DFT results

LAK gives an O vacancy in a stack of monoclinic ZrO2(010) between TiN(001) electrodes (4.3 Å from the electrode's outer plane at interface 2, in the monoclinic ZrO2, at a site bonded to 3 Zr, 9.2×10¹³ per cm²) (remark: one site in one model; includes a wider rearrangement of the stack; only its sign was checked against measurements) a change in electron barrier height, ΔΦ_B,n (positive = higher EWF) of 0.09 eV.